copper aluminate spinel, +1% uniaxial strain along [001]
functional: PBEsol+DMFT
largest screened d-shell local moment in the paramagnetic phase: 0.946 μ_B
largest instantaneous d-shell magnetic moment: 0.975 μ_B

zirconium monosilicide [Cmmm, orthorhombic], on the lattice of TaSi
functional: r²SCAN
average nearest-neighbour interatomic distance: 2.585 angstrom
mean distance d$_{avg}$ of the 12 nearest atoms from the Zr site: 2.839 angstrom

hexagonal gadolinium oxide, +3.6% shear strain between [11-20] and [1-100]
functional: PBEsol
total magnetic moment per atom: 2.8 μB/atom

HfNi4Zn2Ge [P4/mmm]
functional: MACE-MPA-0 (machine-learned potential)
remark: doubtful: it relaxed to a cell whose proportions differ from the given one's by over 8%; without LO-TO splitting
maximum zone-center phonon frequency (no LO-TO splitting): 217 cm-1